| Compound | System | Functional | Remark | Average high-frequency dielectric constant ε∞ |
|---|---|---|---|---|
| (Ge, Ce)-codoped t-ZrO2 (P42/nmc) with dopants on 3.12% and 3.12% of cation sites, respectively | relaxed lattice parameters and positions (zero stress), one Zr30GeCeO64 SQS, no configurational averaging | DFT (PBEsol) | not checked against measurements | 5.64 |